parallel-plate capacitor of wurtzite-type ZnO(0001) with both Mo(110) plates grounded, 8 cation planes thick, bcc Mo strained to fit the film, single domain
functional: r²SCAN+rVV10
remark: not checked against measurements; an interface reacted
through-thickness strain in the middle of the film relative to bulk strained to the same in-plane lattice: 0.1 %

(0001)-oriented wurtzite ZnO between short-circuited (110)-oriented RhAl electrodes, 8 cation planes thick, CsCl-type RhAl strained to fit the film, abrupt single-domain model
functional: r²SCAN+rVV10
remark: not checked against measurements; the electrode is strained by up to 6.0%
through-thickness strain in the middle of the film relative to bulk strained to the same in-plane lattice: 0.2 %